{"compound": "PdZr3Si3", "space_group": "C2/m", "system": "+1.5% biaxial strain in the (001) plane", "method": "r2SCAN", "unit cell dimension a [angstrom]": 10.32, "b lattice parameter [angstrom]": 3.963, "unit-cell parameter c [angstrom]": 12.87, "mass density [g/cc]": 6.256, "mean distance to the closest neighbouring atom [angstrom]": 2.558, "smallest first-neighbour distance of palladium [angstrom]": 2.408}
{"compound": "SnSi6C2Ge5", "space_group": "R3m", "system": "at 3 GPa", "method": "r2SCAN", "unit cell dimension a [angstrom]": 3.724, "unit-cell parameter c [angstrom]": 64.20, "mass density [g/cc]": 4.358, "mean distance to the closest neighbouring atom [angstrom]": 2.183, "smallest first-neighbour distance of silicon [angstrom]": 1.876, "longest Si bond length in the first coordination shell [angstrom]": 2.364}
{"compound": "MgPtNiIn", "space_group": "F-43m", "system": "at 2 GPa", "method": "r2SCAN", "unit cell dimension a [angstrom]": 6.272, "mass density [g/cc]": 10.58, "mean distance to the closest neighbouring atom [angstrom]": 2.716, "smallest first-neighbour distance of indium [angstrom]": 2.716, "longest In bond length in the first coordination shell [angstrom]": 2.716, "volumetric strain [%]": -1.401}
{"compound": "MoCu2Se4", "space_group": "Fmm2", "method": "r2SCAN+rVV10", "unit cell dimension a [angstrom]": 7.793, "b lattice parameter [angstrom]": 7.797, "unit-cell parameter c [angstrom]": 10.73, "mass density [g/cc]": 5.489, "mean distance to the closest neighbouring atom [angstrom]": 2.376}
{"compound": "Pt3CoNb4Ge4", "space_group": "Pm", "method": "r2SCAN", "unit cell dimension a [angstrom]": 6.483, "b lattice parameter [angstrom]": 3.850, "unit-cell parameter c [angstrom]": 7.443, "mass density [g/cc]": 11.68, "mean distance to the closest neighbouring atom [angstrom]": 2.504, "conventional unit-cell parameter β [deg]": 90.35}
{"compound": "Sm4SbSe3", "space_group": "I4/mmm", "system": "-1% biaxial strain in the (001) plane", "method": "PBEsol", "unit cell dimension a [angstrom]": 6.006, "unit-cell parameter c [angstrom]": 12.11, "mass density [g/cc]": 7.300, "mean distance to the closest neighbouring atom [angstrom]": 2.984, "smallest first-neighbour distance of selenium [angstrom]": 2.952, "longest Se bond length in the first coordination shell [angstrom]": 3.028}
{"compound": "AlNi6Te2", "space_group": "I4mm", "system": "+1.5% uniaxial strain along [001]", "method": "r2SCAN", "unit cell dimension a [angstrom]": 3.680, "unit-cell parameter c [angstrom]": 19.09, "mass density [g/cc]": 8.146, "mean distance to the closest neighbouring atom [angstrom]": 2.491, "smallest first-neighbour distance of nickel [angstrom]": 2.470, "longest Ni bond length in the first coordination shell [angstrom]": 2.735}
{"compound": "PdCaPO6", "space_group": "P312", "method": "r2SCAN", "unit cell dimension a [angstrom]": 4.878, "unit-cell parameter c [angstrom]": 4.981, "mass density [g/cc]": 4.425, "mean distance to the closest neighbouring atom [angstrom]": 1.803, "smallest first-neighbour distance of phosphorus [angstrom]": 1.700, "longest P bond length in the first coordination shell [angstrom]": 1.700}
{"compound": "Ti2Co4CuNi", "space_group": "P4/mmm", "system": "at 10 GPa", "method": "PBEsol", "unit cell dimension a [angstrom]": 3.564, "unit-cell parameter c [angstrom]": 13.59, "mass density [g/cc]": 8.730, "mean distance to the closest neighbouring atom [angstrom]": 2.455, "average Ni-site bond length (12 nearest neighbors) [angstrom]": 2.482}
{"compound": "SnLa2I2", "space_group": "R-3m", "method": "HSE06+D3", "unit cell dimension a [angstrom]": 4.629, "unit-cell parameter c [angstrom]": 32.95, "mass density [g/cc]": 5.300, "mean distance to the closest neighbouring atom [angstrom]": 3.253}
{"compound": "Ge3Sn8C", "space_group": "P3m1", "system": "-3% biaxial strain in the (0001) plane", "method": "r2SCAN", "unit cell dimension a [angstrom]": 4.192, "unit-cell parameter c [angstrom]": 21.73, "mass density [g/cc]": 5.921, "mean distance to the closest neighbouring atom [angstrom]": 2.526, "smallest first-neighbour distance of tin [angstrom]": 2.486, "longest Sn bond length in the first coordination shell [angstrom]": 2.830}
{"compound": "Pt3Pd2Co4Fe", "space_group": "Pmm2", "system": "at 15 GPa", "method": "PBEsol", "unit cell dimension a [angstrom]": 2.606, "b lattice parameter [angstrom]": 3.595, "unit-cell parameter c [angstrom]": 13.04, "mass density [g/cc]": 14.81, "mean distance to the closest neighbouring atom [angstrom]": 2.569, "smallest first-neighbour distance of iron [angstrom]": 2.581}
{"compound": "Si3Nb2C2N3", "space_group": "R3m", "system": "at 16 GPa", "method": "r2SCAN", "unit cell dimension a [angstrom]": 2.786, "unit-cell parameter c [angstrom]": 38.55, "mass density [g/cc]": 6.462, "mean distance to the closest neighbouring atom [angstrom]": 1.975, "average Nb-site bond length (6 nearest neighbors) [angstrom]": 2.277}
{"compound": "SiH8", "space_group": "I-4m2", "system": "at 2 GPa", "method": "HSE06+D3", "unit cell dimension a [angstrom]": 4.879, "unit-cell parameter c [angstrom]": 6.760, "mass density [g/cc]": 0.746, "mean distance to the closest neighbouring atom [angstrom]": 1.152, "smallest first-neighbour distance of silicon [angstrom]": 1.478, "longest Si bond length in the first coordination shell [angstrom]": 1.478}
{"compound": "BiCu2SbS2F4", "space_group": "Amm2", "method": "r2SCAN", "unit cell dimension a [angstrom]": 7.184, "b lattice parameter [angstrom]": 3.855, "unit-cell parameter c [angstrom]": 12.45, "mass density [g/cc]": 5.759, "mean distance to the closest neighbouring atom [angstrom]": 2.216}
{"compound": "L12 FeNi3", "space_group": "Pm-3m", "method": "r2SCAN", "unit cell dimension a [angstrom]": 3.514, "mass density [g/cc]": 8.876, "mean distance to the closest neighbouring atom [angstrom]": 2.485, "min. NN distance for Ni [angstrom]": 2.485, "observed": "a = 3.552 Å (ordered Cu3Au type)"}
{"compound": "CrV8", "space_group": "I4/mmm", "method": "PBEsol", "unit cell dimension a [angstrom]": 8.832, "unit-cell parameter c [angstrom]": 2.935, "mass density [g/cc]": 6.665, "mean distance to the closest neighbouring atom [angstrom]": 2.525}
{"compound": "Ti2Zr4BSb2", "space_group": "Amm2", "system": "+1% biaxial strain in the (100) plane", "method": "r2SCAN", "unit cell dimension a [angstrom]": 3.723, "b lattice parameter [angstrom]": 12.80, "unit-cell parameter c [angstrom]": 7.381, "mass density [g/cc]": 6.749, "mean distance to the closest neighbouring atom [angstrom]": 2.693, "smallest first-neighbour distance of zirconium [angstrom]": 2.561}
{"compound": "RaN2", "space_group": "C2/c", "method": "r2SCAN", "unit cell dimension a [angstrom]": 7.351, "b lattice parameter [angstrom]": 4.521, "unit-cell parameter c [angstrom]": 7.538, "mass density [g/cc]": 6.972, "mean distance to the closest neighbouring atom [angstrom]": 1.733, "conventional unit-cell parameter β [deg]": 105.0}
{"compound": "TiCr5In2", "space_group": "P-4m2", "method": "r2SCAN", "unit cell dimension a [angstrom]": 4.947, "unit-cell parameter c [angstrom]": 4.674, "average In-site bond length (12 nearest neighbors) [angstrom]": 2.721}
{"compound": "C14H24Ge2", "space_group": "C2/m", "method": "HSE06+D3", "unit cell dimension a [angstrom]": 14.11, "b lattice parameter [angstrom]": 10.60, "unit-cell parameter c [angstrom]": 5.617, "mass density [g/cc]": 1.398, "mean distance to the closest neighbouring atom [angstrom]": 1.136, "conventional unit-cell parameter β [deg]": 107.3}
{"compound": "Si9C7", "space_group": "P3m1", "system": "at 2 GPa", "method": "r2SCAN+rVV10", "unit cell dimension a [angstrom]": 2.815, "unit-cell parameter c [angstrom]": 25.59, "mass density [g/cc]": 3.184, "mean distance to the closest neighbouring atom [angstrom]": 1.876, "smallest first-neighbour distance of carbon [angstrom]": 1.537, "longest C bond length in the first coordination shell [angstrom]": 1.905}
{"compound": "AgSn2Sb", "space_group": "R-3m", "system": "P2/m order with 50% unlike pairs", "method": "r2SCAN", "unit cell dimension a [angstrom]": 4.200, "unit-cell parameter c [angstrom]": 20.73, "mass density [g/cc]": 7.406, "mean distance to the closest neighbouring atom [angstrom]": 2.931}
{"compound": "TiSiGe", "space_group": "P2/c", "system": "-1.5% biaxial strain in the (010) plane", "method": "r2SCAN", "unit cell dimension a [angstrom]": 4.802, "b lattice parameter [angstrom]": 8.692, "unit-cell parameter c [angstrom]": 4.798, "mass density [g/cc]": 5.662, "mean distance to the closest neighbouring atom [angstrom]": 2.539, "smallest first-neighbour distance of titanium [angstrom]": 2.545}